When orthorhombic InAsSe (Pnma, #62) is calculated with phonons at Γ and the response to a field (r²SCAN+rVV10), the static permittivity entered in the AMSET transport calculation is 12.5 and the effective polar phonon frequency in energy units is 22 meV.
We ran phonons at Γ and the response to a field (r²SCAN+D4) on rhombohedral Sb2Te2S (R-3m, #166) and found that its static permittivity entered in the AMSET transport calculation is 104.9 and its effective polar phonon frequency in energy units is 24 meV.
When rhombohedral AgScS2 (R3m, #160) is calculated with phonons at Γ and the response to a field (r²SCAN+rVV10), the static permittivity entered in the AMSET transport calculation is 17.4 and the effective polar phonon frequency in energy units is 33 meV.
We ran phonons at Γ and the response to a field (r²SCAN+rVV10) on orthorhombic Hf2N2S (Immm, #71) and found that its static permittivity entered in the AMSET transport calculation is 24.8 and its effective polar phonon frequency in energy units is 68 meV.